1. wurtzstannite copper zinc germanium sulfide: derived from AMSET without the carriers' screening of phonons (r2SCAN's bands fitted to HSE06's, with spin-orbit coupling), and from the phonons' Boltzmann equation (r2SCAN) dimensionless figure of merit at 600 K, optimized over hole concentration, with the phonon thermal conductivity scaled from 300 K 0.139
2. La3AsS6 (space group Cmc2_1, no. 36): r2SCAN+rVV10 atomic volume 27.1 Å^3/atom
3. bismuth scandium telluride (BiSc4Te3) (space group I4/mmm, no. 139): r2SCAN computed band-gap energy 0.00 eV
4. L10-ordered MnGa, wavelength: 633, thickness: 10: r2SCAN volume-normalized absorption cross-section of a small spherical particle in water, averaged over λ = 400–700 nm 16.6 μm² per μm³, volume-normalized absorption cross-section of a small spherical particle in water, averaged over λ = 700–1350 nm 7.3 μm² per μm³, average interband ε2 from 800 to 2500 nm 15.3
5. HoRh2Ge2 (space group I4/mmm), (104) surface: r2SCAN E_surf 1.37 J m⁻²
6. beta-Li3PO4 (space group Pmn21): an optimally tuned hybrid (PBE-based) computed band gap indirectness (E_dir − Eg) from the optimally tuned hybrid 0.13 eV, tuned short-range exact-exchange admixture 38.3 %, WF spread Ω for the orbital used to tune the hybrid 1.80 Å²
7. Mg2ScSbO6 (space group R3), temperature: 300: Boltzmann equation in PET-MAD, on a structure that the potential relaxed and DFT didn't fractional contribution of the wave-like channel to κph at T = 300 K from the BTE using a machine-learning potential (MLP) 2.32 %, MLIP-BTE ratio of four-phonon to total scattering for heat-conducting modes at T = 300 K 3.0 %, Λ at κ_cum/κL = 0.5 (MLP-based phonon BTE, 300 K) 55.9 nm, MLIP lattice thermal conductivity in the a direction at 300 K from the phonon BTE 12.66 W/mK, bb component of the lattice thermal conductivity tensor at 300 K (BTE with MLIP force constants) 12.66 W/mK, c-axis lattice thermal conductivity at 300 K from the Boltzmann transport equation with a machine-learned potential 11.85 W/mK
8. MgHgGe2P4 (space group I-4, no. 82), start: r²SCAN: GW (G₀W₀@r2SCAN) computed band-gap energy 1.81 eV
9. Li2CoGeO4 (space group Pc, no. 7): r2SCAN+U density ρ 4.00 g cm⁻³, energy above the lowest-energy combination of other phases -29 meV atom⁻¹
10. scandium aluminum oxide (Sc5Al2O2) (space group Imma, no. 74), (010) face: r2SCAN work function Φ 2.98 eV
11. zirconium iridium silicide (ZrIrSi) (space group Pnma, no. 62): the Boltzmann equation for a metal (on r2SCAN's electron-phonon coupling, with PBEsol's spin-orbit correction) electron MFP at 300 K (r²SCAN, incl. SOC correction if any) 1.9 nm, phonon contribution to the electrical resistivity at 300 K at the r2SCAN level, with any spin-orbit coupling (SOC) correction included 109.01 micro-ohm cm, line resistivity at 8 nm linewidth and 300 K (square cross-section, r2SCAN with any spin-orbit coupling correction) 98.1 micro-ohm cm, Drude scattering time τ at 300 K 6.09 fs, r2SCAN electrical resistivity anisotropy ratio (max/min, including any SOC correction) 1.75, phonon-limited resistivity at 300 K along the most conductive direction (r2SCAN, with any spin-orbit correction) 85.27 micro-ohm cm
12. thallium thorium telluride (Tl2ThTe3) (space group C2/m, no. 12): HSE06 computed band-gap energy 1.75 eV
13. chalcopyrite silver gallium telluride, (211) face: r2SCAN+rVV10 E_surf 0.50 J m⁻²
14. manganese iridium sulfide (MnIrS4) (space group P2_1/c, no. 14): r2SCAN computed band-gap energy 0.00 eV
15. pseudobrookite Sc2TiO5: HSE06 largest eigenvalue of the κl tensor at 300 K (HSE06 + BTE) 9.43 W/mK
16. CuCdSeI (space group Pna2_1, no. 33): r2SCAN+rVV10 bulk modulus K 43 GPa
17. Na2Er2B2SeO10 (space group P21/c): r2SCAN bulk modulus K 124 GPa
18. pyrite-type magnesium ditelluride: an optimally tuned hybrid with spin-orbit coupling computed band-gap energy 1.97 eV
19. calcium scandium telluride (CaSc2Te4) (space group C2/m, no. 12): r2SCAN net magnetization 0.00 μ_B/atom
20. K2PdBi2 (space group Cmcm): HSE06, with r2SCAN's spin-orbit correction computed photodiode band gap 0.60 eV
21. Pd-Zn compound Pd3Zn (space group I4/mmm, no. 139): r2SCAN E_form -0.34 eV atom⁻¹
22. ordered MoTe0.5Se1.5 (space group Pbcm, no. 57): r2SCAN+rVV10 bulk modulus K 45 GPa
23. Sc2SbS (space group R-3m), spin-orbit: if heavy: derived from Eliashberg theory (on r2SCAN's linear response, with PBEsol's spin-orbit correction) thermodynamic critical field Hc at 0 K 7 mT
24. MnCoB (space group Fmmm): r2SCAN density ρ 7.58 g cm⁻³, energy above the lowest-energy combination of other phases 152 meV atom⁻¹, cohesive energy Ec 4.94 eV atom⁻¹, DOS at the Fermi level 0.35 per eV per atom
25. Ba3TaP3O (space group Pnma, no. 62): HSE06 computed band-gap energy 1.75 eV
26. Sc-Rh-Zn compound Sc3Rh4Zn (space group R-3m, no. 166): r2SCAN atomic volume 15.6 Å^3/atom
27. barium bismuth telluride (Ba2Bi2Te5) (space group P-3m1, no. 164): HSE06 computed minimum direct energy gap 0.88 eV
28. yttrium silver nitride (Y3AgN) (space group Imma, no. 74): r2SCAN bulk modulus K 90 GPa
29. CuAlSiSe4 (space group I-4, no. 82): r2SCAN density ρ 4.43 g cm⁻³, energy above the lowest-energy combination of other phases 9 meV atom⁻¹, cohesive energy Ec 3.83 eV atom⁻¹; vs experiment: CuAlSiSe4 (tetragonal): density = 4.23 g/cm³
30. thallium scandium chromium oxide (TlScCr2O8) (space group P-3m1, no. 164): r2SCAN+U atomic volume 16.7 Å^3/atom
31. Sb3AsS6 (space group Pmn21): at 0 K, r2SCAN+rVV10 largest linear electro-optic coefficient at constant strain 33.43 pm/V, highest clamped EO figure of merit n³r 1594.4 pm/V, maximum clamped electro-optic figure of merit n³r/ε (ε along the field) 19.83 pm/V
32. gallium selenide (Ga3Se4) (space group Fd-3m, no. 227): r2SCAN with the coupling to phonons linear specific heat coefficient γel (r2SCAN, incl. any SOC correction) 6.48 mJ/(mol K²)